Simulation summary

| Formula | Case | Theory | Remark | log10 of the reactive sticking coefficient at 300 °C, neglecting site blocking by the layer |
|---|---|---|---|---|
| CH3OH* → CH3O* + H* on Ru(0001) with 1.3 hfac ligands per nm² preadsorbed | 1.59 nm² cell, hfac: hexafluoroacetylacetonate | harmonic transition-state theory on optB88-vdW//rev-vdW-DF2 | the same calculation in rev-vdW-DF2 missed its lab check on clean surfaces' barriers; the barrier may be too high, as the path starts above the reactants' lowest state; any barrier to entering the layer is left out | -1.3 |
| dissociation of adsorbed HCOOH into adsorbed HCO and adsorbed OH on Ir(211) bearing 1.6 acetylacetonate ligands per nm² | 1.82 nm² cell, acac: acetylacetonate | harmonic transition-state theory on r2SCAN+rVV10//rev-vdW-DF2 | the same calculation in rev-vdW-DF2 missed its lab check on clean surfaces' barriers; the layer has a lower arrangement that the search missed; counts from the reactant's rearranged layer; the top may be too high, as its layer is in a higher form than the reactant's; the search may have missed a lower arrangement of the layer; any barrier to entering the layer is left out | -0.2 |
| reaction Mo(CH2CHCH2)Cp(CO)2* → MoCp(CO)2* + CH2CHCH2* on Mo(321) precovered with 1.8 (Cp) per nm² | 1.67 nm² cell | harmonic transition-state theory on r2SCAN+rVV10//rev-vdW-DF2 | the same calculation in rev-vdW-DF2 missed its lab check on clean surfaces' barriers; the barrier may be far too high, as the path may not begin at the reactant's lowest pose; DFT didn't follow the whole path; may be too fast, as any rise to the separated fragments isn't counted | 0.0 |
| reaction Rh(EtCp)(cod)* → Rh(cyclo[CH2CH2CHCHCH2CHCHCH])(EtCp)* + H* on Rh(211) precovered with 7.9 NH per nm² | 1.78 nm² cell, cod: 1,5-cyclooctadiene | harmonic transition-state theory on r2SCAN+rVV10//rev-vdW-DF2 | the same calculation in rev-vdW-DF2 missed its lab check on clean surfaces' barriers; any barrier to entering the layer is left out; the slab's lower magnetic state isn't used; may be too fast, as any rise to the separated fragments isn't counted | -2.1 |
| reaction Co(tmeda)Cl2* → Co(tmeda)Cl* + Cl* on Co/Si-terminated CoSi(100) precovered with 2.6 N(CH3)2 per nm² | 1.56 nm² cell, tmeda: tetramethylethylenediamine | harmonic transition-state theory on RPBE//rev-vdW-DF2 | any barrier to entering the layer is left out; no saddle was found on the path; may be too fast, as any rise to the separated fragments isn't counted | -20.3 |